Simulation summary

Crystal  System  Theory  Remark  Core-level O 1s binding-energy shift (relative to the same atom without the defect) [eV]
Mo(110)/m-HfO2(010)/Mo(110) stack with 5.6 extra O atoms per nm²  O atom (bonded to 1 Hf at 1.97 Å and 2 Mo at 2.03 to 2.09 Å; 3.4 Å from the defect's centre; 1.3 Å outside the electrode's outer plane) at Y on Hf's site (3.0 Å into the monoclinic HfO2(010) from the electrode's outer plane) in a stack  LAK ΔSCF on r2SCAN geometries  atoms' shifts narrowly missed their lab check; one small model of the interface; atoms move off their sites  0.39